HSE06 on r2SCAN geometries gives a Zn atom (bonded to 4 O at 1.99 to 2.03 Å) in amorphous InGaZnO$_{4}$ (a-InGaZnO$_{4}$) (pristine structure from quench run 7) (remark: such values missed their lab check; a learned potential made the glass) a quadrupole coupling C_Q of ⁶⁷Zn of -13.9 MHz. LAK on r2SCAN geometries predicts that a Zn atom (bonded to 4 O; 2.04 Å from the defect) at an O vacancy (charge +2; the missing O was bonded to 4 Zn; nearest metals Zn at 2.0 Å, Zn at 2.1 Å, Zn at 2.2 Å, Zn at 2.8 Å and Zn at 3.3 Å) in non-crystalline In–Ga–Zn oxide with [In]:[Ga]:[Zn] = 1:1:4 (remark: such values missed their lab check; a learned potential made the glass) has a quadrupole coupling C_Q of ⁶⁷Zn of -14.2 MHz. r²SCAN gives a Zn atom (neighbours O at 2.00, 2.01 and 2.02 Å; H at 1.67 Å; nearest metal Zn at 2.80 Å; 1.67 Å from the defect) at interstitial H (charge -1; as H on metal; nearest metals Zn at 1.7 Å, Zn at 1.7 Å, Zn at 2.5 Å, Zn at 2.7 Å and Zn at 2.8 Å) in amorphous indium-zinc oxide (1:3 In:Zn) (remark: such values missed their lab check; a learned potential made the glass; usually not the lowest form at this charge) a quadrupole coupling C_Q of ⁶⁷Zn of -16.2 MHz and a field-gradient asymmetry η of 0.41. r²SCAN gives a Zn atom (bonded to 4 O; 3.12 Å from the defect) at an O vacancy holding one H (charge -1; as H on metal; the missing O was bonded to 1 In, 1 Ga and 2 Zn; nearest metals In at 1.7 Å, In at 2.1 Å, Zn at 2.2 Å, Ga at 2.7 Å and Zn at 3.2 Å) in amorphous In-Ga-Zn oxide (In:Ga:Zn = 1:1:2) (remark: such values missed their lab check; a learned potential made the glass; metals trap two of the electrons, and in HSE06 such forms are almost never as stable as charge +1; includes a lasting rearrangement of the glass) a quadrupole coupling C_Q of ⁶⁷Zn of -15.9 MHz and a field-gradient asymmetry η of 0.81. HSE06 on r2SCAN geometries predicts that a Zn atom (bonded to 4 O; 3.34 Å from the defect) at an O vacancy holding one H (charge +1; as H on metal; the missing O was bonded to 1 In and 3 Zn; nearest metals Zn at 1.9 Å, Zn at 2.0 Å, In at 2.4 Å, Zn at 2.8 Å and Zn at 3.1 Å) in amorphous indium-zinc oxide (1:5 In:Zn) (remark: such values missed their lab check; a learned potential made the glass) has a quadrupole coupling C_Q of ⁶⁷Zn of 25.6 MHz. HSE06 on r2SCAN geometries predicts that a Zn atom (bonded to 4 O and 1 H; to 5 O without the defect; 1.87 Å from the defect) at interstitial H (charge -1; as H on metal; nearest metals In at 1.9 Å, Zn at 1.9 Å, Zn at 2.4 Å, In at 2.5 Å and Ga at 3.2 Å) in amorphous In-Ga-Zn oxide (In:Ga:Zn = 5:1:6) (remark: such values missed their lab check; a learned potential made the glass; usually not the lowest form at this charge) has a quadrupole coupling C_Q of ⁶⁷Zn of -22.0 MHz. HSE06 on r2SCAN geometries gives a Zn atom (bonded to 4 O at 1.89 to 2.13 Å) in non-crystalline In–Ga–Zn oxide with [In]:[Ga]:[Zn] = 2:1:2 (pristine structure from quench run 1) (remark: such values missed their lab check; a learned potential made the glass) a quadrupole coupling C_Q of ⁶⁷Zn of 28.8 MHz. LAK on r2SCAN geometries predicts that a Zn atom (bonded to 4 O; 3.35 Å from the defect) at interstitial H (charge -1; as H on metal; nearest metals Zn at 1.6 Å, Zn at 1.8 Å, Zn at 2.8 Å, Zn at 3.2 Å and Ga at 3.3 Å) in amorphous gallium-zinc oxide (1:2 Ga:Zn) (remark: such values missed their lab check; a learned potential made the glass; usually not the lowest form at this charge; includes a lasting rearrangement of the glass) has a quadrupole coupling C_Q of ⁶⁷Zn of -19.8 MHz. r²SCAN predicts that a Zn atom (bonded to 4 O at 1.91 to 2.03 Å) in non-crystalline In–Ga–Zn oxide with [In]:[Ga]:[Zn] = 5:1:3 (pristine structure from quench run 4) (remark: such values missed their lab check; a learned potential made the glass) has a quadrupole coupling C_Q of ⁶⁷Zn of -17.5 MHz and a field-gradient asymmetry η of 0.58. LAK on r2SCAN geometries predicts that a Zn atom (bonded to 4 O; 3.19 Å from the defect) at an O vacancy holding one H (charge +1; as H on metal; the missing O was bonded to 2 Ga and 1 Zn; nearest metals Ga at 1.9 Å, Zn at 1.9 Å, Ga at 2.4 Å, Ga at 2.4 Å and Ga at 3.4 Å) in non-crystalline In–Ga–Zn oxide with [In]:[Ga]:[Zn] = 2:1:1 (remark: such values missed their lab check; a learned potential made the glass) has a quadrupole coupling C_Q of ⁶⁷Zn of -4.7 MHz. r²SCAN predicts that a Zn atom (bonded to 4 O; 3.85 Å from the defect) at an O vacancy holding one H (charge +1; as H on metal; the missing O was bonded to 4 Zn; nearest metals Zn at 1.7 Å, Zn at 2.1 Å, Zn at 2.7 Å, Zn at 2.7 Å and Ga at 3.2 Å) in amorphous gallium-zinc oxide (1:5 Ga:Zn) (remark: such values missed their lab check; a learned potential made the glass; the sign means little, as η is near 1) has a quadrupole coupling C_Q of ⁶⁷Zn of -13.5 MHz and a field-gradient asymmetry η of 0.98. r²SCAN gives a Zn atom (bonded to 4 O; to 5 O without the defect; 2.50 Å from the defect) at interstitial H (charge +1; as a hydroxyl; nearest metals Ga at 2.4 Å, Zn at 2.5 Å, In at 2.5 Å, Zn at 2.7 Å and In at 2.7 Å) in amorphous In-Ga-Zn oxide (In:Ga:Zn = 4:2:3) (remark: such values missed their lab check; a learned potential made the glass) a quadrupole coupling C_Q of ⁶⁷Zn of 17.7 MHz and a field-gradient asymmetry η of 0.22. r2SCAN with semicore states predicts that a Zn atom (bonded to 4 O at 1.89 to 2.13 Å) in amorphous In-Ga-Zn oxide (In:Ga:Zn = 4:1:1) (defect-free, quenched sample 3) (remark: such values missed their lab check; a learned potential made the glass) has a quadrupole coupling C_Q of ⁶⁷Zn of 24.2 MHz. r²SCAN predicts that a Zn atom (bonded to 4 O; 2.50 Å from the defect) at interstitial H (charge +1; as a hydroxyl; nearest metals Zn at 2.4 Å, Zn at 2.5 Å, In at 2.6 Å, Zn at 2.7 Å and Zn at 3.0 Å) in non-crystalline In–Ga–Zn oxide with [In]:[Ga]:[Zn] = 1:3:2 (remark: such values missed their lab check; a learned potential made the glass) has a quadrupole coupling C_Q of ⁶⁷Zn of -20.6 MHz and a field-gradient asymmetry η of 0.84. LAK on r2SCAN geometries predicts that a Zn atom (neighbours O at 1.88, 1.89, 1.92 and 2.11 Å; nearest metal Ga at 2.95 Å; 2.75 Å from the defect) at an O vacancy (charge +2; the missing O was bonded to 1 Ga and 3 Zn; nearest metals Zn at 2.0 Å, Zn at 2.5 Å, Zn at 2.7 Å, Ga at 2.8 Å and Ga at 3.1 Å) in non-crystalline In–Ga–Zn oxide with [In]:[Ga]:[Zn] = 1:3:6 (remark: such values missed their lab check; a learned potential made the glass; includes a lasting rearrangement of the glass) has a quadrupole coupling C_Q of ⁶⁷Zn of 24.8 MHz and a field-gradient asymmetry η of 0.59.